Calculated properties

amorphous mixed oxide of indium, gallium and zinc in the atomic proportions 4:1:1, O vacancy holding one H (charge 0; as H on metal; the missing O was bonded to 3 In; nearest metals In at 1.9 Å, In at 2.3 Å, In at 2.8 Å, In at 3.1 Å and Ga at 3.1 Å) | HSE06 (remark: not checked against measurements; a learned potential made the glass; the structure isn't a minimum in HSE06; a separate and much higher structure than the next lower charge's) | energy relative to the mean of the two neighbouring charge states (positive if this form is never stable): 2.44 eV
amorphous In-Ga-Zn oxide (In:Ga:Zn = 2:1:2), O vacancy with one H 3.6 Å away (charge 0; as H on metal; the missing O was bonded to 1 In, 1 Ga and 1 Zn; the metals nearest to the vacant site are In at 1.9 Å, In at 2.0 Å, In at 2.1 Å, In at 3.3 Å and In at 3.8 Å) | HSE06 (remark: not checked against measurements; a learned potential made the glass) | energy relative to the mean of the two neighbouring charge states (positive if this form is never stable): 1.09 eV